Q: What does DFT (PBEsol) give for cubic Cu3TiS4 in P-43m (remark: doubtful: the average over energy may be far from the value at the Fermi level itself, and can even change the other way)?
A: The density of states within about 0.2 eV of the Fermi level is 0.964 states/eV per atom.

Task: estimate the r2SCAN meta-GGA result for monoclinic AuAg2Na3F6 in C2/m (-1.6% isotropic strain within the (001) plane).
Answer: static dielectric constant 5